DFT results

We ran DFT-PBEsol on N substituting for O in Ba2RuInO6 [Fm-3m] (1 in 18) (remark: not the ground state) and found that its ΔE_sub is 3.53 eV.

We ran PBEsol+DMFT on MgCoNi₂N [P2/m] and found that its long-time d-shell moment in the paramagnet (maximum over sites) is 0.845 Bohr magnetons and its max. instantaneous d moment is 1.528 Bohr magnetons.

When a neutral missing gallium atom (V_Ga) (14-fold site) in MnCo₅Ga₆ [Immm] (calculated in a cell of 24 atoms) is calculated with DFT-PBEsol, the D(E) averaged from about 0.4 eV below to about 0.4 eV above EF is 0.636 states/eV per atom, the degree of spin polarisation around EF is -22.62 %, the net spin magnetization integrated over the cell is 4.878 Bohr magnetons and the maximum local spin moment is 2.740 Bohr magnetons.

When an antimony dopant on a tungsten site (Sb_W) (site 4 of 4) in ordered WS₀.₅Se₁.₅ [P3m1] (1-in-12 replacement) is calculated with DFT (r2SCAN), the computed occupied-unoccupied gap is 0.000 eV.

When ZrSe [P6₃/mmc] is calculated with r2SCAN+SOC, the D(E) averaged from about 0.4 eV below to about 0.4 eV above EF is 0.372 states/eV per atom.

We ran TM on a strontium dopant on a tungsten site (Sr_W) in α-WP₂ (1-in-12 replacement) (remark: doubtful: it includes the strain energy of another functional's geometry) and found that its ΔE_sub is 3.44 eV.

When neutral antisite antimony on the scandium sublattice (Sb_Sc) (site 2 of 2) in Sc₄C₂SbTe [P-6m2] (32-site supercell, all Δμ = 0 relative to the elemental phases) is calculated with DFT-PBEsol, the formation energy is 3.35 eV.

We ran DFT-PBEsol on La2Sn5 [P2/m] and found that its D(E) averaged from about 0.4 eV below to about 0.4 eV above EF is 0.494 states/eV per atom.